Computed values

[rMS-RPBEl] ScInZr2B4 (scandium indium zirconium boride) (space group Cmmm, no. 65): ΔEf = 0.14 eV per atom